First-principles data

When a C atom (in a molecule with no bond to the surface; bonded to H, O and C) of intact adsorbed butanal on SiO<sub>2</sub>(101) (α-cristobalite, OSiMe3: 2.4 nm⁻², OH: 2.4 nm⁻²) (areal coverage of 0.61 per square nanometer) is calculated with r²SCAN ΔSCF on r²SCAN+rVV10 geometries (remark: its lab check passed, but had no case like this; one of several forms of this termination; at best metastable, as a reacted form is lower; less sure, as electrons probably drifted into a level that the hole pulls down), the BE(C 1s) relative to E<sub>vac</sub> of the surface prior to adsorption (single-line experimental calibration) is 292.77 eV.

When a C atom (in CO; bonded to O, and to Ru of the surface) of the adsorbed product of the step W(CO)6 → W(CO)5* + CO* on bare Ru(0001) (coverage 0.99 per nm²) is calculated with RPBE ΔSCF on r²SCAN+rVV10 geometries (remark: its lab check passed, but had no case like this; the product may have lower forms), the C 1s BE (vs. E<sub>F</sub>, one-point calibration to experiment) is 285.42 eV.